DFT results

Q: What does PET-OMat-S (machine-learned potential) give for Ti2WCo3Al2Ge (space group Pm)?
A: The E_form is -0.30 eV/atom.

Task: estimate the vdW-DF-cx result for monoclinic K3HSe2O8 (space group C2/m).
Answer: E_form -1.29 eV/atom

Task: estimate the r2SCAN+D3(BJ) result for triclinic Bi2Te3SeCl8 (space group P1).
Answer: E_form -0.80 eV/atom

Q: What does DFT-LDA give for monoclinic MgIrO4 (space group P21/c) (remark: doubtful: it includes the strain energy of another functional's geometry)?
A: The E_form is -1.72 eV/atom.

Q: What does MACE-MPA-0 (machine-learned potential) give for orthorhombic ordered BeMg0.5Zn2.5S4 (space group Amm2)?
A: The E_form is -0.94 eV/atom.

Q: What does r2SCAN meta-GGA give for trigonal BaSrMgH6 (space group P3m1)?
A: The E_form is -0.55 eV/atom.

Q: What does rev-vdW-DF2 give for orthorhombic W2IrRh5 (space group Amm2) (remark: doubtful: it includes the strain energy of another functional's geometry)?
A: The E_form is -0.31 eV/atom.

Task: estimate the PET-OMat-S (machine-learned potential) result for tetragonal ordered WRu3Si1.5Ge0.5 (space group I4mm).
Answer: E_form -0.35 eV/atom

Q: What does MACE-MPA-0 (machine-learned potential) give for orthorhombic Ru2PtCuAl2 (space group Cmmm)?
A: The E_form is -0.50 eV/atom.

Q: What does HSE06 hybrid DFT give for rhombohedral TaW (space group R3) (remark: doubtful: it includes the strain energy of another functional's geometry)?
A: The E_form is 0.06 eV/atom.

Task: estimate the HSE06 hybrid DFT result for Al4HfZr2C6 (space group R-3m) (remark: doubtful: it includes the strain energy of another functional's geometry).
Answer: E_form -0.58 eV/atom

Q: What does HSE06+D3(BJ) give for Pt2PdTe6 (space group P-31m)?
A: The E_form is -0.49 eV/atom.

Q: What does GGA-PBEsol give for hexagonal NbMoRuC (space group P-6m2)?
A: The E_form is -0.20 eV/atom.

Task: estimate the PET-OMat-S (machine-learned potential) result for monoclinic ordered Zn0.5Mg0.25Cd0.25S0.75Se0.25 (space group Pm).
Answer: E_form -0.88 eV/atom

Task: estimate the PET-OMat-S (machine-learned potential) result for Hf3Se2 (space group I4/mmm) (remark: doubtful: it includes the strain energy of another functional's geometry).
Answer: E_form -0.89 eV/atom

Task: estimate the r2SCAN+SOC result for tetragonal ordered CuIn0.5Al0.5Te2 (space group I-42m).
Answer: E_form -0.38 eV/atom

Task: estimate the PET-OMat-S (machine-learned potential) result for Sn2SiTe2SeS (space group Cm).
Answer: E_form -0.27 eV/atom

Task: estimate the r2SCAN meta-GGA result for Ti2Mo3 (space group C2/m).
Answer: E_form -0.07 eV/atom

Q: What does HSE06 hybrid DFT give for tetragonal ordered Cd0.5Zn0.5S (space group P-4m2)?
A: The E_form is -0.86 eV/atom.

Q: What does DFT-LDA give for tetragonal V7Co (space group I4/mmm) (remark: doubtful: it includes the strain energy of another functional's geometry)?
A: The E_form is -0.08 eV/atom.

Task: estimate the r2SCAN meta-GGA result for orthorhombic ordered Cd0.75Hg0.25Te (space group Amm2).
Answer: E_form -0.43 eV/atom

Q: What does r2SCAN meta-GGA give for Li2NiIn (space group F-43m)?
A: The E_form is -0.22 eV/atom.

Q: What does OFR2 give for monoclinic ordered ZrMoSi0.5Ge0.5 (space group P21/m) (remark: doubtful: it includes the strain energy of another functional's geometry)?
A: The E_form is -0.67 eV/atom.

Task: estimate the r2SCAN meta-GGA result for Zn2SiF8 (space group C2/m).
Answer: E_form -2.91 eV/atom